Calculated properties

When an overlayer of SiH on Si-terminated C49-TiSi₂(021) (a < c < b setting) (1.36 nm² surface supercell) is calculated with r2SCAN+rVV10//rev-vdW-DF2 (remark: not checked against measurements; the surface itself rearranges), the integral formation energy per adsorbate at 11.1 nm⁻², SiH₄(g)/H₂(g) references is -0.31 eV. We ran optB88-vdW//rev-vdW-DF2 on the (112) facet of tetragonal MoSi₂, Si-terminated, with adsorbed NH₂ (1.24 nm² surface supercell) (remark: not checked against measurements) and found that its integral formation energy per adsorbate at 0.8 nm⁻², NH₃(g)/H₂(g) references is -1.05 eV. We ran r2SCAN+rVV10//rev-vdW-DF2 on CN/Ru(101̄1) (0.93 nm² surface supercell) (remark: a forced packing, past saturation) and found that its E_f/adsorbate (mean) at 11.9 per nm², gas references CH₄, NH₃ and H₂ is 2.75 eV and its E_f/adsorbate (mean) at 15.1 per nm², gas references CH₄, NH₃ and H₂ is 3.42 eV. When an adlayer of EtCp on Ir(211) (1.82 nm² cell) is calculated with r2SCAN+rVV10//rev-vdW-DF2 (remark: not checked against measurements; a forced packing, past saturation), the integral formation energy per adsorbate at 3.8 nm⁻², CH₄(g)/H₂(g) references is 6.26 eV and the integral formation energy per adsorbate at 4.4 nm⁻², CH₄(g)/H₂(g) references is 6.62 eV. When Si-terminated CoSi₂(111) with an adlayer of OH (1.12 nm² surface supercell) is calculated with r2SCAN+rVV10//rev-vdW-DF2 (remark: not checked against measurements; the surface itself rearranges; may be far too high, as forms that rebuild the surface were set aside), the integral formation energy per adsorbate at 17.9 nm⁻², H₂O(g)/H₂(g) references is -0.83 eV. We ran r2SCAN+rVV10//rev-vdW-DF2 on an adlayer of SiH3 on Mo(111) (1.2 nm² cell) (remark: lies above a mixture of thinner and denser layers in rev-vdW-DF2) and found that its integral formation energy per adsorbate at 1.7 nm⁻², SiH₄(g)/H₂(g) references is -3.08 eV, its integral formation energy per adsorbate at 2.5 nm⁻², SiH₄(g)/H₂(g) references is -3.17 eV, its integral formation energy per adsorbate at 3.3 nm⁻², SiH₄(g)/H₂(g) references is -3.24 eV and its integral formation energy per adsorbate at 4.2 nm⁻², SiH₄(g)/H₂(g) references is -3.26 eV. When an adlayer of BH on Rh(111) (1.01 nm² cell) is calculated with optB88-vdW//rev-vdW-DF2, the integral formation energy per adsorbate at 15.9 nm⁻², BH₃(g)/H₂(g) references is -1.74 eV, the integral formation energy per adsorbate at 17.9 nm⁻², BH₃(g)/H₂(g) references is -1.53 eV, the integral formation energy per adsorbate at 19.9 nm⁻², BH₃(g)/H₂(g) references is -1.40 eV and the integral formation energy per adsorbate at 23.8 nm⁻², BH₃(g)/H₂(g) references is -1.08 eV.